Computed values

With rev-vdW-DF2, we obtain for Si₂Cl₆* on Ni/Si-terminated NiSi(111) bearing 1.9 pre-adsorbed N,N′-dimethylacetamidinate (Me-amd) ligands per nm² (1.54 nm² cell, Me-amd: N,N'-dimethylacetamidinate) (remark: the search may have missed a lower arrangement of the layer) a longest intra-adsorbate Cl-Si bond length of 2.06 Å and an internal Si-Si bond length of the adsorbate of 2.34 Å.
Calculations on SiCl₄* on Si-terminated PtSi(011) (b < a < c) at a preadsorbed F coverage of 5.1 nm⁻² (A = 1.58 nm²) with rev-vdW-DF2 yield a longest intra-adsorbate Cl-Si bond length of 2.04 Å.
Calculations on SiCl4 adsorbed on Si-terminated tetragonal MoSi2(112) precovered with 8.1 CO per nm² (1.24 nm² cell) with rev-vdW-DF2 (remark: the surface itself rearranges; the layer rearranges into a lower form than its reference; an adsorbed state may be short-lived; the layer has a lower arrangement that the search missed; may include a further rebuilding of the surface) yield a longest intra-adsorbate Cl-Si bond length of 2.05 Å.